Within PBEsol (partly with r²SCAN force constants) + T-matrix and Boltzmann transport, interstitial B in diamond cubic elemental silicon (charge -1, no free-carrier scattering) (remark: the same calculation in r2SCAN missed its lab check on dopants that give free carriers; rough, as its electronic state depends on the k-points; sensitive to a small gap between the defect's levels) is found to have a defect density threshold for 10% suppression of κ_ph at T = 300 K of 4.3e+18 cm^-3 and a defect density threshold for 50% suppression of κ_ph at T = 300 K of 7e+19 cm^-3. Within rev-vdW-DF2, Ni(Me-amd) adsorbed on Ni/Si-terminated NiSi(010) (axes b < a < c) (Me-amd: N,N'-dimethylacetamidinate) is found to have a shortest Ni–Si bond length between adsorbate and surface of 2.19 Å, a shortest Ni(adsorbate)–Ni(surface) bond length of 2.40 Å, a shortest N–Si bond length between adsorbate and surface of 1.85 Å, a shortest N–Ni bond length between adsorbate and surface of 2.05 Å, a longest C-N bond length in the adsorbate of 1.48 Å and a carbon–carbon bond length in the adsorbate of 1.50 Å. rutile TiO2 with 1 Gd for Ti and 1 interstitial H in 16 formula units (lowest arrangement found, stress-free, space group P1, the ideal rutile cell's axes a ≤ b, single domain at 0 K and fixed strain) was studied in r²SCAN+rVV10 with PBEsol's Born charges and ε∞ (remark: this method missed its lab check; the rutile cell can't hold a distortion that may lower it; seems to include a switch that may be irreversible; the cell is polar, so this may be a frozen ferroelectric's response; undoped rutile TiO2 comes out much too soft), where its c-axis relative permittivity between −1 and +1 MV/cm equals 260, its induced dipole moment per unit volume at 1 MV/cm along +c or −c, whichever is dielectrically stiffer equals 15.31 μC/cm², its dielectric energy density at 1 MV/cm along the stiffer of the ±c directions equals 7.09 J/cm³, its ΔP_c at 1 MV/cm (E ∥ c, softer sense) equals 30.56 μC/cm² and its capacitive energy density at a c-axis field of 1 MV/cm (dielectrically softer polarity) equals 11.95 J/cm³. an N dangling bond (backed by two Si) near the interface of Si3N4 on GaN(1-100) (3.4 Å into the amorphous Si3N4 from interface 2) was studied in HSE (remark: one site in one model; this method missed its lab check; includes rebonding), where its mass-weighted atomic displacement on charge capture or emission, ΔQ (+1/0) equals 5.7 amu^½ Å. The band of the rock of CH3 bonded to C (mixed with the rock of CH3 bonded to N; C-C stretch of CH3 bonded to C; the highest in wavenumber of 3 such; 5 modes per cell) at the reacting site after the step Hf(NEtMe)4 → Hf(NEtMe)3* + NEtMe* on bare Ge(100), with buckled dimers (p(2×2)) (1.3 nm² cell) was studied in GGA-PBEsol (remark: another conformer than in r2SCAN+rVV10; the product may have lower forms), where its intensity-weighted mean harmonic frequency equals 1028 1/cm. Within r²SCAN ΔSCF on r²SCAN+rVV10 geometries, a C atom (in C4H10AlO; bonded to 3 H and C; one of 2 alike) of the adsorbed product of the step O-AlEt2* + H2O2 → O-AlEt(OEt)* + H2O (earlier: AlEt3 monomer binds at O-H and loses Et as C2H6) on hydroxylated α-Al2O3(0001), with 15.3 bridging OH per nm² (coverage 0.73 per nm²) (remark: its lab check passed, but had no case like this; the product may have lower forms) is found to have a C 1s binding energy (referenced to the vacuum level of the adsorbate-free surface, calibrated to one measured line) of 288.81 eV. F trapped at a vacancy of N in Ti2AlN [P63/mmc] (F next to 6 Ti, including the vacancy's formation, F taken from F2 gas, removed N referred to the pure element) was studied in PBEsol on rescaled r²SCAN geometries (remark: not checked against measurements), where its E_sol (no ZPE) equals 1.61 eV and its zero-point-corrected dissolution energy (zero-point term from r²SCAN) equals 1.64 eV. gaseous Cu(dmap)2 (name: bis(1-dimethylamino-2-propoxo)copper) was studied in G0W0@ωB97X-D3(BJ)//ωB97X-D3(BJ) (remark: not checked against measurements), where its binding energy of occupied level 7, counted from the highest, with levels of like energy grouped equals 9.7 eV, its binding energy of occupied level 8, counted from the highest, with levels of like energy grouped equals 9.7 eV, its binding energy of occupied level 9, counted from the highest, with levels of like energy grouped equals 10.0 eV, its binding energy of occupied level 10, counted from the highest, with levels of like energy grouped equals 10.1 eV, its binding energy of occupied level 11, counted from the highest, with levels of like energy grouped equals 10.5 eV and its binding energy of occupied level 12, counted from the highest, with levels of like energy grouped equals 10.8 eV. An I atom (in I3Si; bonded to Si; one of 3 alike) of the adsorbed product of the step N-H* + SiI4 → N-SiI3* + HI on β-Si₃N₄ (0001) with surface densities of 6.0 nm⁻² for NH₂ and 6.0 nm⁻² for NH (coverage 0.67 per nm²) was studied in HSE06 ΔSCF on r²SCAN+rVV10 geometries (remark: its lab check passed, but had no case like this; the product may have lower forms), where its I 3d5/2 binding energy (referenced to the vacuum level of the adsorbate-free surface, calibrated to one measured line) equals 624.61 eV. Within G0W0@ωB97X-D3(BJ)//ωB97X-D3(BJ), gaseous CrO2(NEtMe)2 (name: bis(ethylmethylamido)dioxochromium) (remark: not checked against measurements) is found to have a binding energy of occupied level 1, counted from the highest, with levels of like energy grouped of 8.1 eV, a binding energy of occupied level 2, counted from the highest, with levels of like energy grouped of 9.7 eV, a binding energy of occupied level 3, counted from the highest, with levels of like energy grouped of 10.6 eV, a binding energy of occupied level 4, counted from the highest, with levels of like energy grouped of 11.2 eV, a binding energy of occupied level 5, counted from the highest, with levels of like energy grouped of 11.9 eV and a binding energy of occupied level 6, counted from the highest, with levels of like energy grouped of 12.3 eV. crystalline InGaZnO₄ (R3m) at a substitutional Ce doping level of 1.4×10²¹/cm³ (In-site fraction 11.1%) (crystal with Ga and Zn in separate layers, periodic array of neutral dopants, at the undoped r2SCAN lattice, no spin-orbit coupling) was studied in TASK on r²SCAN geometries (remark: not checked against measurements; dopant states pin the Fermi level, so the carrier count is an estimate), where its band velocity relative to the undoped band's (corrected for the array's band folding, conduction band, at the level that 0.5 electrons per dopant would reach) equals 0.98, its spectral weight kept by the unfolded band (conduction band, at the level that 0.5 electrons per dopant would reach) equals 90 %, its share of the band on Ce (conduction band, at the level that 0.5 electrons per dopant would reach) equals 3.3 % and its share of the band on the replaced atom before doping (conduction band, at the level that 0.5 electrons per dopant would reach) equals 2.8 %. Within r²SCAN ΔSCF on r²SCAN+rVV10 geometries, a surface W atom (bonded to 10 W, and to Cl of the adsorbate; level with the adsorbate-free surface's top heavy atom; one of 8 alike) beside reacted SnCl4 (split into Sn (on W) and 4 × Cl (on W)) on bare (110)-oriented tungsten surface (coverage 0.88 per nm²) (remark: its lab check passed, but had no case like this; other products may be lower) is found to have a W 4f7/2 binding energy (referenced to the Fermi level, calibrated to one measured line) of 31.26 eV, a W 4f7/2 CLS relative to the substrate component of -0.13 eV, an initial-state contribution to the W 4f7/2 core-level shift relative to the substrate peak of 0.01 eV and a W 4f7/2 final-state shift vs. the substrate line of -0.14 eV. Within r²SCAN, an O atom (bonded to 4 Zn; 2.83 Å from the defect) at an O vacancy holding one H (charge -1; as H on metal; the missing O was bonded to 4 Zn; nearest metals Zn at 1.7 Å, Zn at 1.7 Å, Zn at 1.9 Å, Zn at 2.3 Å and Zn at 3.2 Å) in amorphous In-Zn mixed oxide with a molar In-to-Zn ratio of 1:2 (remark: not checked against measurements; a learned potential made the glass; it may ionize in a larger cell; metals trap two of the electrons, and in HSE06 such forms are almost never as stable as charge +1; without the cell's charged background, about 0.2 eV higher per unit of positive charge; with the core hole its sign may differ) is found to have an initial-state O 1s core-level binding energy shift relative to the O average in the defect-free film of -0.45 eV and an initial-state oxygen 1s core-electron binding energy minus that of the same atom without the defect of -0.04 eV. Within r²SCAN+rVV10, a freestanding Hf₀.₅Zr₀.₅O₂ membrane with (110) faces and 8 cation layers, derived from the monoclinic P21/c polymorph (Hf and Zr in alternate planes, with 1 × (O replaced by 2 Cl) on each face per 38 Å² cell) (remark: not checked against measurements; the k-mesh can miss a band edge) is found to have a higher of the two faces' vacuum levels minus the valence band edge energy of 8.43 eV, a surface ionization potential on the side where the vacuum level lies lower of 8.29 eV, an EA (higher-vacuum-level surface) of 4.59 eV, a depth of the conduction band minimum below the lower of the two surface vacuum levels of 4.45 eV and a calculated VBM–CBM gap (counting any surface states) of 3.84 eV. Within r²SCAN, an In atom (neighbours O at 2.07, 2.12, 2.13, 2.15 and 2.19 Å; nearest metal Ga at 3.05 Å; 4.55 Å from the defect) at an O vacancy (charge +1; the missing O was bonded to 3 Ga; nearest metals Ga at 1.9 Å, Ga at 2.0 Å, Ga at 2.4 Å, Ga at 2.9 Å and In at 3.7 Å) in amorphous In-Ga mixed oxide with a molar In-to-Ga ratio of 1:5 (remark: a learned potential made the glass; this form is never the stable one in HSE06) is found to have a s-orbital spin population in the atom's PAW sphere of 0.002 electrons, a spin-up minus spin-down p occupancy of the atom's PAW sphere of 0.001 electrons and a d-orbital spin population in the atom's PAW sphere of 0.001 electrons. Within r²SCAN ΔSCF on r²SCAN+rVV10 geometries, a surface Si atom (bonded to Si and 4 Ti, and to In of the adsorbate; level with the adsorbate-free surface's top heavy atom) beside reacted InCl3 (split into In (on Si) and 3 × Cl (on Ti)) on bare TiSi₂ (001) substrate (C54 phase) (coverage 0.64 per nm²) (remark: its lab check passed, but had no case like this; the thin slab distorts; the surface is metastable, as it has a lower form; other products may be lower) is found to have a Si 2p3/2 binding energy (referenced to the Fermi level, calibrated to one measured line) of 99.09 eV, a Si 2p3/2 CLS relative to the substrate component of 0.11 eV, an initial-state contribution to the Si 2p3/2 core-level shift relative to the substrate peak of 0.30 eV and a Si 2p3/2 final-state shift vs. the substrate line of -0.19 eV. the reaction Ir(CH2CHCHCH2)(Cp)* → Ir(cyclo[CCHCHCHCH])(CH2CHCHCH2)* + H* on Ir(211) precovered with 7.7 NH per nm² (1.82 nm² cell) was studied in RPBE//rev-vdW-DF2 (remark: the reactant is unbound in this method, so this means little), where its forward activation barrier from the adsorbed reactant equals 1.44 eV. Within r²SCAN+rVV10, an orthorhombic (Pca2_1) ZrO₂(001) ferroelectric capacitor with Ti-terminated TiN(111) electrodes at zero bias (8 cation planes thick, rock-salt TiN strained to fit the film, abrupt single-domain model, polarization counted from cubic fluorite, with 1/2 H added for each outermost cation at its top interface, polarized away from the top interface, at the interface that the polarization points away from) (remark: not checked against measurements) is found to have an areal density of contacts between hydrogen in the film and titanium in the electrode of 11.3 per nm², a closest H(film)···Ti(electrode) contact of 1.99 Å, an average H(film)–Ti(electrode) contact distance of 2.08 Å, an areal density of contacts between oxygen in the film and titanium in the electrode of 22.5 per nm², a closest O(film)···Ti(electrode) contact of 2.05 Å and an average O(film)–Ti(electrode) contact distance of 2.16 Å. The F_Ni–O_Ni defect pair, with both F and O off-center, in NiAl (nickel monoaluminide) [#221] (CsCl type structure, 108-site supercell, 4.70 Å apart, on lattice sites 2.86 Å apart, sharing no host neighbours, F beside 2 Al, O beside 4 Al and 1 Ni) was studied in r²SCAN, where its closest O-Al contact equals 1.97 Å and its displacement of O from the ideal lattice site equals 1.20 Å. Within DD-r²SCAN + one-dimensional multiphonon theory with HSE06 coupling, a Fe-for-Ti substitution in rutile (titanium(IV) oxide) (net spin 4 μB at charge 0 and 5 μB at charge -1) (remark: depends on the cell's size; from an extrapolated curve; such values missed their lab check badly, and real capture can be far faster) is found to have a σ_n (direct multiphonon, 300 K, q = 0) of 3e-21 cm². Within HSE06 ΔSCF, a Hf atom (bonded to 6 O at 1.98 to 2.44 Å; 2.5 Å from the defect's centre; 1.3 Å into the amorphous HfO2 from the SiO2/HfO2 interface nearest the channel's upper face) at an O vacancy (charge 0; 0.1 Å into the amorphous HfO2 from the SiO2/HfO2 interface nearest the channel's upper face) in a stack of Si(001)/SiO₂/HfO₂ stack (remark: atoms' shifts narrowly missed their lab check; one small model of the interface; includes a wider rearrangement of the stack; atoms move off their sites; a final state kept from drawing electrons into an empty level; the frozen core made Hf's shifts 21% too large in test molecules) is found to have a Hf 4f chemical shift from the average binding energy in the bulk-like region of the amorphous HfO₂ in the absence of the defect of 0.30 eV. inward diffusion of H at the Al-terminated γ-TiAl(110) surface (indices of the four-atom cell, 1.5 H atoms/nm², from its most stable site up to 2.15 Å deep to that 2.15 to 5 Å deep) was studied in r²SCAN+rVV10 on rescaled rev-vdW-DF2 geometries (remark: not checked against measurements; the slab may have a lower magnetic state), where its overall activation barrier E_a (not ZPE-corrected) equals 0.50 eV. a rearranged form of hydroxylated hexagonal La2O3(0001), with OH, after adsorbing 3.3 HCl per nm² (1.20 nm² cell) was studied in HSE06//r²SCAN+rVV10 (remark: a rebuilt layer, which a real surface needn't reach), where its ΔE_vac vs. the unmodified surface (referenced to the potential deep in the slab) equals 1.58 eV. Within r²SCAN, the Si→P substitution at the coincident-site-lattice interface of C54 TiSi₂(001) and TiN(111) with Ti termination (one solute atom per 1.38 nm², matched at 7:19 surface cells, rotated by 4.2°, TiN strained by -3.1% and -3.6%, with a the shortest axis and c the longest) (remark: not checked against measurements; an idealized interface, with no sites tried inside the TiN; may not be fully relaxed; the host has moments that may be an artifact; the interface was relaxed in a higher electronic state; the conductor would break within itself first) is found to have an energy of segregation to the TiN free surface created by fracture, from a substitutional site in bulk TiSi₂ (negative if exothermic) of -1.13 eV.